## low quartz (silica), P_Si-As_Si, charge -1, spin 1/2, about C1 symmetry, nucleus: As with 3 O at 1.82 to 2.07 Å, part of the defect and with the most spin
HSE06 results
remark: this charge is never the stable one; the isotropic part lacks core polarization; in a test radical the isotropic part was over 25% off the all-electron value
A_iso(⁷⁵As): -77.5 MHz
⁷⁵As dipolar hyperfine coupling A_dip (A∥ = A_iso + 2A_dip): 302 MHz

## gaseous BMe2(NCO)⁺, doublet, cation of: (isocyanato)dimethylborane
ωB97X-D3(BJ) results
zero-point energy: 2.411 eV

## a Si dangling bond (backed by three Si) near the interface of Al2O3 on Si(001), 0.9 Å into the Si from interface 1, the upper (001) face of Si against Al2O3, total charge +1, reaction: Si-H + H on an anion → bare Si + H2
HSE06 results
remark: one path at one site in one model; the end was held apart, and is no minimum; this method missed its lab check
final-state energy minus the summed energies of the lone neutral dangling bond, gas-phase H2 and a hole at the Si valence band edge: 0.29 eV

## [Sc(H2PO4)(H2O)5]²⁺(aq), octahedral, singlet, ligand bound by 1 phosphoryl O, protonated at phosphoryl O ×2; ligand, in any protonation state: phosphate
ωB97M-V/SMD//B3LYP-D4 with no outer waters results
IAO charge on Sc: 1.51 e
total IAO charge on coordinated H2PO4: -0.53 e
IAO group charge averaged over the water ligands: 0.20 e
partial charge on the most positive H atom from intrinsic atomic orbital analysis: 0.451 e

## Ge_Ga with added H near the a-Al2O3/a-InGaZnO4 interface, distance from interface 1 into the amorphous InGaZnO4: 2.2 Å
HSE06 results
remark: one site in one model; shallow levels aren't counted
stable charge q between the valence and conduction band edges of a-InGaZnO4: 2 e

## gas-phase dissociative electron attachment e⁻ + Si(OtBu)2 → Si(OtBu)⁻ + OtBu
ωB97M-V//ωB97X-D3(BJ) results
remark: not checked against measurements
thermodynamic energy threshold E_thr at 0 K: 4.54 eV

## pristine tungsten (110) substrate, F atom (bonded to Si, and to W of the surface; F-Si 1.70 Å, F-surface W 2.22 Å) of intact adsorbed SiF4, adsorbed at an areal density of 0.88/nm²
r²SCAN ΔSCF on r²SCAN+rVV10 geometries results
remark: its lab check passed, but had no case like this; partly dissociated, with a bond stretched by over 18%; at best metastable, as a reacted form is lower
EB(F 1s) (EF = 0, calibrated to one experimental line): 685.80 eV

## oxidative addition PtCl2(CO)2(g) + SiH2Cl2(g) → PtH(SiHCl2)Cl2(CO)2(g)
r²SCAN-D4//ωB97X-D3(BJ) results
remark: the same calculation in ωB97M-V missed its lab check on transition metals' reaction enthalpies
reaction enthalpy ΔHr (298 K): 25.3 kJ mol⁻¹

## surface decomposition of SiHF* to SiF* + H* on the Si termination of TaSi2(10-12)
RPBE//rev-vdW-DF2 results
remark: not checked against measurements; the surface itself rearranges
ΔEr (each adsorbed species calculated separately): -0.20 eV

## 4H-SiC (space group P63mc), Nb on Si's site, 4H polytype, quasi-cubic (k) Si site, charge +1
PBEsol results
remark: from a small supercell, whose images affect the defect strongly
shortest Nb–C distance around Nb (×3): 2.01 Å
radial force constant kr between Nb and each of its 3 nearest C neighbours: 15.1 eV/Å²
Nb–C distance (4th nearest C atom): 2.04 Å
bond-stretching force constant k between Nb and its 4th closest C atom: 13.6 eV/Å²

## ordered Hf0.5Zr0.5O2 (space group Pc), point defect O_i, polar orthorhombic phase, Hf and Zr in alternate (001) planes, charge +1, spin 1/2, about C1 symmetry, nucleus: Zr with 7 O at 2.03 to 2.28 Å, 4.57 Å from the atom with the most spin
DD-PBE0 on HSE06 geometries results
remark: this charge is never the stable one
quadrupole interaction constant eQV_zz/h for zirconium-91: 17.8 MHz
site spin magnetisation (Voronoi-cell integration): 0.002 electrons

## the aqueous cleavage of the Si-O bond of Si(C(CH3)3)(OH)2-OSiH3 (a cluster model of a low-k film or a silane's monolayer) by F⁻, 3 further explicit waters, etchant at 1 mol/L, associative path
ωB97M-V/SMD//B3LYP-D4 results
remark: this method missed its lab check
free energy of the pre-reaction complex with respect to the isolated reactants at 25 °C: 20.1 kJ mol⁻¹
first transition-state free energy referenced to the reactants at infinite separation (silicon–fluorine bond formation, 25 °C): 66.7 kJ mol⁻¹
ΔG of the adduct intermediate with respect to the separate reactants at 25 °C: 48.9 kJ mol⁻¹
G(TS2) − G(separated reactants) for the Si–O bond-breaking step at 25 °C: 83.3 kJ mol⁻¹
ΔG of the product complex vs. separated reactants (25 °C): 37.1 kJ mol⁻¹